Compound; System; Functional; Remark; Energy change from the stoichiometric interface (relative to O2 at 0 K, uncorrected) [eV per O added]
a shorted capacitor of polar (Pca21) Hf0.5Zr0.5O2 (001) between O-ended RuO2(100) electrodes; 8 cation planes thick, ordered alloy, rutile RuO2 strained to fit the film, abrupt single-domain model, polarization counted from cubic fluorite, with 1/2 O added for each outermost cation at its top interface, polarized away from the top interface; LDA on r2SCAN+rVV10 geometries; "not checked against measurements; the film became distorted at an interface; the reference film became distorted at an interface; includes any change in the interface's reconstruction"; 0.20
a shorted capacitor of polar (Pca21) Hf0.5Zr0.5O2 (111) between Rh(111) electrodes; 6 cation planes thick, ordered alloy, fcc Rh strained to fit the film, abrupt single-domain model, polarization counted from cubic fluorite, with 1/2 O added for each outermost cation at its top interface, polarized toward the top interface; PBEsol with a finer k-mesh on r2SCAN+rVV10 geometries; "not checked against measurements; includes any change in the interface's reconstruction"; -2.31